Computed values

When an O atom (bonded to 2 In and 2 Zn at 1.92 to 2.23 Å) in amorphous InGaZnO4 of low density (5.24 g/cm³) (defect-free, quenched sample 3) is calculated with HSE06 on r²SCAN geometries (remark: such values missed their lab check; a learned potential made the glass), the C_Q (e²qQ/h) of ¹⁷O is 2.14 MHz.

When the etch step (*O)3Si(OH) + HF(g) + H2O(g) → (*O)3SiF + H2O(g) + H2O(g) (HF replacing OH, with H2O as the proton's relay) on amorphous SiO2 with 1.4 free OH per nm² (at the Si that starts bonded to O at 1.62, O at 1.64, O at 1.64 and O at 1.66 Å, whose 1.62 Å bond breaks, 1.45 nm² cell) is calculated with r²SCAN+rVV10 (remark: a lower adsorbed state, with the proton already passed, may exist; one patch of a glass that a learned potential made; one site of one small amorphous model; other bonds change too; the surface is metastable, as it has a lower form), the ZPE correction to the activation energy from the adsorbed state is -0.02 eV.